Calculated properties

A Fe substitutional on Co in tetragonal NbIr2Co [P4/mmm, tetragonal] (site fraction 1/8) was studied in HSE, where its electronic DOS in a window of about ±0.4 eV centered on the Fermi energy equals 0.288 states/eV per atom. Within HSE, a B substitutional on Se in rock-salt ScSe [Fm-3m, cubic] (site fraction 1/16) is found to have an electronic DOS in a window of about ±0.4 eV centered on the Fermi energy of 0.485 states/eV per atom. orthorhombic FeCuPt3Pd4 [Fmm2, orthorhombic] was studied in r²SCAN, where its electronic DOS in a window of about ±0.4 eV centered on the Fermi energy equals 0.798 states/eV per atom, its degree of spin polarisation around E_F equals -16.81 %, its largest atomic spin magnetic moment equals 3.508 μB and its ΔE_mix vs. I4/mmm FePt4Pd4 and I4/mmm FeCu4Pd4 equals -19.96 meV per atom. The neutral Al vacancy (next to 10 Al and 2 Ti) in cubic TiAl7 [Fm-3m, cubic] (calculated in a cell of 32 atoms) was studied in TASK, where its electronic DOS in a window of about ±0.4 eV centered on the Fermi energy equals 0.490 states/eV per atom. Within GGA-PBEsol, a Cd substitutional on In (next to 4 As) in monoclinic In4AlN2As3 [Cm, monoclinic] (site fraction 1/12) is found to have an electronic DOS in a window of about ±0.4 eV centered on the Fermi energy of 0.150 states/eV per atom. BaYZn2Ge2 [P63/mmc] was studied in r²SCAN+SOC, where its electronic DOS in a window of about ±0.4 eV centered on the Fermi energy equals 0.478 states/eV per atom. A Mo substitutional on Ti in Ti2GaC MAX phase (site fraction 1/16) was studied in HSE, where its electronic DOS in a window of about ±0.4 eV centered on the Fermi energy equals 0.262 states/eV per atom. cubic HfV [Pm-3m, cubic] was studied in MN15-L, where its electronic DOS in a window of about ±0.4 eV centered on the Fermi energy equals 0.534 states/eV per atom, its degree of spin polarisation around E_F equals -76.24 % and its largest atomic spin magnetic moment equals 2.223 μB. An In substitutional on Au in tetragonal Pt3Au [P4/mmm, tetragonal] (x_In = 25%) was studied in LDA (remark: doubtful), where its electronic DOS in a window of about ±0.4 eV centered on the Fermi energy equals 1.126 states/eV per atom. Within HSE, monoclinic Sr2Pd2CuGe3 [Pm, monoclinic] is found to have an electronic DOS in a window of about ±0.4 eV centered on the Fermi energy of 0.392 states/eV per atom. Within HISS, the neutral W vacancy (site 2 of 2) in monoclinic WTi2SiC4 [Pm, monoclinic] (calculated in a cell of 32 atoms) is found to have an electronic DOS in a window of about ±0.4 eV centered on the Fermi energy of 0.202 states/eV per atom. Within r²SCAN+rVV10, the neutral Se vacancy (site 1 of 2) in trigonal TiMoSeTe3 [P3m1, trigonal] (calculated in a cell of 36 atoms) is found to have an electronic DOS in a window of about ±0.4 eV centered on the Fermi energy of 0.469 states/eV per atom. Within mBEEF, tetragonal AgCu8 [I4/mmm, tetragonal] is found to have an electronic DOS in a window of about ±0.4 eV centered on the Fermi energy of 0.277 states/eV per atom. A Mn substitutional on Ti (next to 2 Ge, 2 Mo, 3 Si and 4 Ti) in monoclinic Ti5Mo5Ge3Si3 [Cm, monoclinic] (site fraction 1/10) was studied in r²SCAN, where its electronic DOS in a window of about ±0.4 eV centered on the Fermi energy equals 0.526 states/eV per atom, its degree of spin polarisation around E_F equals 4.00 %, its total magnetization of the cell equals 3.602 μB and its largest atomic spin magnetic moment equals 3.555 μB. Within LDA, a Zr substitutional on Ca in tetragonal ordered Ba0.5Ca0.5Au [P4/mmm, tetragonal] (site fraction 1/8) is found to have an electronic DOS in a window of about ±0.4 eV centered on the Fermi energy of 0.686 states/eV per atom. A Na substitutional on Hf in cubic ordered Hf0.5Zr0.5V2 [F-43m, cubic] (site fraction 1/4) was studied in vdW-DF3-opt2, where its electronic DOS in a window of about ±0.4 eV centered on the Fermi energy equals 1.506 states/eV per atom.